Calculated properties

Formula & Space group & Functional & Remark & Maximum zone-center phonon frequency (no LO-TO splitting) [cm⁻¹] \\
\hline
SnHgF$_{6}$ & R-3 & AM05 & without LO-TO splitting & 552 \\